{"formula": "CH3CH2OH* dissociation to CH3CH2O* and H* on Ru(0001) with 1.9 preadsorbed methylcyclopentadienyl groups per nm²", "case": "A = 1.59 nm²", "xc": "RPBE//rev-vdW-DF2", "remark": "the reactant is unbound in this method, so this means little", "activation barrier relative to the adsorbed reactant [eV]": 0.67}
{"formula": "reaction Hf(N(CH3)2)2(NH3)(Cp)* → Hf(HN(CH3)2)(N(CH3)2)(NH2)(Cp)* on Hf/N-terminated HfN(100)", "xc": "r2SCAN+rVV10//rev-vdW-DF2", "remark": "the same calculation in rev-vdW-DF2 missed its lab check; a much lower path may exist; further bonds break past the saddle", "activation barrier relative to the adsorbed reactant [eV]": 1.36}
{"formula": "the reaction H2* → 2 H* on Mo(110) precovered with 2.3 (EtCp) per nm²", "case": "1.75 nm² cell", "xc": "RPBE//rev-vdW-DF2", "remark": "an adsorbed state may be short-lived; it may split as it lands; the saddle has no imaginary mode on a rigid slab; the saddle is mainly another motion than the bond's breaking; the reactant is unbound in this method, so this means little", "activation barrier relative to the adsorbed reactant [eV]": 0.01}
{"formula": "bond scission of adsorbed CCCH2CH2CHO that gives CCCH2CH2CO* and H* on iridium (100)", "xc": "r2SCAN+rVV10//rev-vdW-DF2", "remark": "the same calculation in rev-vdW-DF2 missed its lab check", "activation barrier relative to the adsorbed reactant [eV]": 0.00}
{"formula": "CHOH(a) → HCO(a) + H(a) on the Si-terminated (110) face of Mo5Si3", "xc": "optB88-vdW//rev-vdW-DF2", "remark": "the same calculation in rev-vdW-DF2 missed its lab check", "activation barrier relative to the adsorbed reactant [eV]": 0.81}
{"formula": "surface reaction SiHCl3* → SiCl3* + H* on the (100) face of δ-Ni2Si (lattice axes ordered b < a < c) with Ni termination and 22.9 preadsorbed Ni per nm²", "case": "A = 1.05 nm²", "xc": "RPBE//rev-vdW-DF2", "remark": "an adsorbed state may be short-lived; it may split as it lands; the saddle is mainly another motion than the bond's breaking", "activation barrier relative to the adsorbed reactant [eV]": 0.07}
{"formula": "reaction CH3C(CH2)C(CH3)CH3* → dmbd* + H* on Al/Ru-terminated RuAl(110)", "case": "dmbd: 2,3-dimethylbutadiene", "xc": "rev-vdW-DF2", "remark": "this method missed its lab check", "activation barrier relative to the adsorbed reactant [eV]": 0.12}
{"formula": "*SiI3CH3 decomposition to *CH3 + *SiI3 over the Si-terminated (021) facet of ZrSi2 (lattice constants c < a < b)", "xc": "r2SCAN+rVV10//rev-vdW-DF2", "remark": "the same calculation in rev-vdW-DF2 missed its lab check; the path may rise further; only an estimate, as no saddle converged; further bonds break past the saddle", "activation barrier relative to the adsorbed reactant [eV]": 0.24, "saddle-point energy with respect to the gaseous reactant [eV]": -0.50}
{"formula": "bond scission of adsorbed CH2C(O)CHC(O)O that gives CH2C(O)CHCO* and O* on platinum (111)", "xc": "RPBE//rev-vdW-DF2", "activation barrier relative to the adsorbed reactant [eV]": 1.53}
{"formula": "cyclopentadiene dehydrogenation (CpH* → (Cp)* + H*) on Rh(100)", "xc": "optB88-vdW//rev-vdW-DF2", "remark": "the same calculation in rev-vdW-DF2 missed its lab check", "activation barrier relative to the adsorbed reactant [eV]": 0.26, "saddle-point energy with respect to the gaseous reactant [eV]": -2.27}
{"formula": "SiH4* → SiH3* + H* on tetragonal MoSi2(112), Si-terminated, 4.0 PF3 nm⁻² precoverage", "case": "A = 1.24 nm²", "xc": "r2SCAN+rVV10//rev-vdW-DF2", "remark": "the same calculation in rev-vdW-DF2 missed its lab check on clean surfaces' barriers; the surface itself rearranges; the layer rearranges into a lower form than its reference; an adsorbed state may be short-lived; the layer has a lower arrangement that the search missed; counts from the reactant's rearranged layer; the top may be too high, as its layer is in a higher form than the reactant's; the search may have missed a lower arrangement of the layer", "activation barrier relative to the adsorbed reactant [eV]": 0.75}
{"formula": "H2O(ads) → OH(ads) + H(ads) on Mo3Si(110) (Si termination, O precoverage 17.7 nm⁻²)", "case": "A = 1.35 nm²", "xc": "RPBE//rev-vdW-DF2", "remark": "the surface itself rearranges; the layer rearranges into a lower form than its reference; the layer has a lower arrangement that the search missed; the barrier may be far too high, as the path may not begin at the reactant's lowest pose; counts from the reactant's rearranged layer; the top may be too high, as its layer is in a higher form than the reactant's; may include a further rebuilding of the surface; only an estimate, as no saddle converged", "activation barrier relative to the adsorbed reactant [eV]": 2.73}
{"formula": "the reaction Ni(CH2CHCH2)* → Ni* + CH2CHCH2* on Al-terminated Ni2Al3(10-11)", "xc": "rev-vdW-DF2", "remark": "this method missed its lab check", "activation barrier relative to the adsorbed reactant [eV]": 0.85}
{"formula": "reaction Al(CH3CH(CH2)CH3)3* → Al(CH3CH(CH2)CH3)2* + CH3CH(CH2)CH3* on Al-terminated θ-CuAl2(001) precovered with 1.6 Me-amd per nm²", "case": "1.83 nm² cell, Me-amd: N,N'-dimethylacetamidinate", "xc": "r2SCAN+rVV10//rev-vdW-DF2", "remark": "the same calculation in rev-vdW-DF2 missed its lab check on clean surfaces' barriers", "activation barrier relative to the adsorbed reactant [eV]": 0.13, "saddle-point energy with respect to the gaseous reactant [eV]": -1.25}
{"formula": "reaction Cu(hfac)(vtms)* → Cu(CF3C(O)CC(CF3)O)(vtms)* + H* on Cu(111)", "case": "hfac: hexafluoroacetylacetonate, vtms: vinyltrimethylsilane, SiC5H12", "xc": "rev-vdW-DF2", "remark": "this method missed its lab check", "activation barrier relative to the adsorbed reactant [eV]": 2.20, "saddle-point energy with respect to the gaseous reactant [eV]": 0.99}
{"formula": "the reaction CCHN* → CHC* + N* on Co/Si-terminated CoSi2(110)", "xc": "optB88-vdW//rev-vdW-DF2", "remark": "the same calculation in rev-vdW-DF2 missed its lab check", "activation barrier relative to the adsorbed reactant [eV]": 1.05}